Calculated properties

r²SCAN+rVV10 gives Cu3Be2B3Te8 [P-4] an energy of formation of -0.02 eV/atom.

r2SCAN meta-GGA gives the (210) surface of CsPb26Se26Br [Fm-3m] (remark: perhaps lowered by a distortion) a surface energy of 0.26 J/m2.

r²SCAN+rVV10 gives In2CrTe4 [P-3m1] an exfoliation energy of 16.2 meV/Å².

r²SCAN+rVV10 predicts that LuBi [P6_3/mmc] has a shear modulus of 40 GPa and a Young's modulus of 100 GPa.

the study of doping limits (r²SCAN, against HSE06's band edges) gives Sm4Cd2PdPtO12 [P-1] a p-type doping limit above the valence-band top of 0.73 eV, a n-type doping limit below the conduction-band bottom of 1.02 eV and a lower doping limit of 0.73 eV.

r2SCAN meta-GGA predicts that Ca23SnW7PoO48 [P-1] has a volume of 12.9 Å³/atom.

r2SCAN meta-GGA predicts that the (10-12) surface of PrPdSb [P63/mmc] has a work function of 3.39 eV.

HSE06 hybrid DFT predicts that BiInO3 [Pnma] has a calculated least direct gap of 3.79 eV and a density of 9.03 g/cm³.

r2SCAN meta-GGA gives YScO3 [R-3] a shear modulus of 73 GPa and a Young's modulus of 191 GPa.

r²SCAN+rVV10 predicts that Cu3TiTe4 [P-42m] has a volume of 25.1 Å³/atom.

r2SCAN meta-GGA predicts that Nb10Co2Pt3 [Pmn2_1] has a bulk modulus of 210 GPa.

r2SCAN meta-GGA gives RbHf5N6 [P6_3/mmc] a share of the equilibrium shape on its main form of face of 75 %, a flatness of the equilibrium shape of 5.69 and an elongation of the equilibrium shape of 1.

r2SCAN meta-GGA predicts that MoCr3C2N2 [Fmm2] has a volume of 8.7 Å³/atom.

r2SCAN meta-GGA predicts that Li2Zn6Al15TaO32 [R-3m] has a bulk modulus of 185 GPa.

HSE06 hybrid DFT gives NaCuO2 [C2/m] an energy of formation of -0.92 eV/atom.

r2SCAN meta-GGA gives InGa3Sb3As(210) surface [Pmn2_1] a surface energy of 0.44 J/m2.

r2SCAN meta-GGA gives PbZr2O6 [P2_1/c] an energy of formation of -2.79 eV/atom.

r2SCAN meta-GGA gives interstitial N in Hf3Ni2Si3 [Cmcm] (remark: in a cell of 32 atoms) a binding energy of one added N atom of 1.47 eV and a volume that one added N atom takes up of 6.5 Å³.

r2SCAN meta-GGA predicts that Co2IrPd6 [P-3m1] has a density of 12.45 g/cm³, a cohesive energy of 4.55 eV/atom and a states at Fermi level of 1.083 per eV per atom.

HSE06 hybrid DFT predicts that Rb3In4I7 [R3] has an energy of formation of -0.99 eV/atom.

r2SCAN meta-GGA predicts that Cs2KLuH6 [Fm-3m] has a volume of 21.4 Å³/atom.

HSE06 hybrid DFT predicts that LiTlMg2Zn4S8 [Pmn2_1] has a calculated band gap with spin-orbit coupling of 2.65 eV.

r2SCAN meta-GGA gives Fe3Ni5Al [Cmmm] a volume of 11.2 Å³/atom.

r2SCAN meta-GGA gives Ca4Fe6Ni5 [P-62m] a net moment of 1.28 μB/atom.

r²SCAN+rVV10 gives Ga12SbAs2P9 [I222] a density of 4.55 g/cm³, an energy above competing phases of 19 meV/atom and a cohesive energy of 3.68 eV/atom.

r2SCAN meta-GGA predicts that α-BiB3O6 [C2] has a net moment of 0.00 μB/atom.

HSE06 hybrid DFT predicts that Ba4AsTe2Br [Cmmm] has a calculated least direct gap of 1.76 eV and a calculated band gap with spin-orbit coupling of 1.73 eV.

r2SCAN meta-GGA predicts that Ca3Y2Ge5 [Cmcm] has a volume of 23.7 Å³/atom.

r²SCAN+U predicts that Sr9Fe5WO21 [C2/m] has a density of 5.69 g/cm³, an energy above competing phases of 8 meV/atom and a states at Fermi level of 0.11 per eV per atom.

r²SCAN+rVV10 gives MnSnO4 [P21/c] a largest atomic moment of 2.48 μB, a magnetisation of 0.00 T and a lead of parallel spins over the best other order of -22 meV per magnetic atom.

r2SCAN meta-GGA gives CuRu2I6 [Cm] (remark: the magnetic order is undecided) a largest atomic moment of 0.30 μB, a magnetisation of 0.04 T, a size of the spin polarisation at Fermi level of 87 % and a lead of parallel spins over the best other order of 2 meV per magnetic atom.

the study of a defect in DD-RSH-CAM (with r²SCAN's lattice and size correction) predicts that substitutional Na on the Sr site (Na_{Sr}) in Sr2IrTaO6 [P2_1/c] has a defect's acceptor level by DD-RSH-CAM, above the valence-band top of 0.73 eV and a defect's deepest level by DD-RSH-CAM, from the nearer band edge of 0.73 eV.